According to PBEsol+U, cobalt phosphosulfide (CoPS) (No. 198) has an orientationally averaged electronic relative permittivity εr,∞ of 17.28, a directionally averaged long-wavelength refractive index of 4.157 and a linear birefringence (e-ray index minus o-ray index) of 0.000. According to MVS, HfNb2C (No. 65) has a DOS near EF (about ±0.2 eV) of 0.441 states/eV per atom and a Fermi-surface average of vF of 4.397 10⁵ m/s. According to HSE06, ScGa2Zr3N6 (No. 12) has a DOS near EF (about ±0.4 eV) of 0.210 states/eV per atom, a maximum phonon frequency at Γ (simulation cell) of 603.1 cm⁻¹ and an alloy formation enthalpy from the P4/mmm parent compounds ScZrN2 and GaZrN2 of 18.27 meV per atom. According to r2SCAN, LaLu3S4TeSe (No. 1) (remark: doubtful) has a harmonic mean of the directional hole effective masses of 0.877 m₀. At the r2SCAN level, Ba5SrB2P2O6 (No. 187) shows a mean atomic volume of 22 A^3/atom. At the r2SCAN+D3(BJ) level, BiSbSTe2 (No. 8) shows a mean atomic volume of 31 A^3/atom. According to LDA, InGa5Te3Se3 (No. 8) (uniaxial strain ε = +2% along [010]) has a computed band gap Eg of 0.7 eV. According to HSE06, AgCoPd2As2 (No. 115) has a computed band gap Eg of 0.0 eV. According to PET-MAD-S 1.6 (machine-learned potential), BaGaAlSe4 (No. 125) has a G_Hill of 17.34 GPa, a Hill Young's modulus EH of 43.48 GPa, an elastic tensor component C11 of 48.16 GPa, an elastic tensor component C12 of 17.60 GPa, an elastic tensor component C13 of 15.11 GPa and an elastic tensor component C33 of 77.73 GPa. At the PBEsol+D3(BJ) level, wurtzite MgTe (P63mc) shows an E − EZB of 1.12 meV per atom. At the r2SCAN+rVV10 level, K3MgCoBiO6 (No. 5) shows a magnetic moment of 0.2 μB per atom. At the PBEsol level, LiTaS3 (No. 161) shows a formation enthalpy of -1.0 eV atom⁻¹. At the r2SCAN level, TaAu (No. 129) shows a DOS near EF (about ±0.2 eV) of 0.708 states/eV per atom. At the SevenNet-l3i5 (machine-learned potential) level, Rb3PTe4 (I-43m) shows a frequency of the lowest Γ-point optical mode (negative values denote imaginary frequencies) of 19.52 cm⁻¹. According to LDA, B2PAs (No. 115) (4 GPa) has a frequency of the lowest Γ-point optical mode (negative values denote imaginary frequencies) of 249.6 cm⁻¹. At the r2SCAN level, BaMn2Bi2 (No. 139) shows a frequency of the lowest Γ-point optical mode (negative values denote imaginary frequencies) of 57.44 cm⁻¹.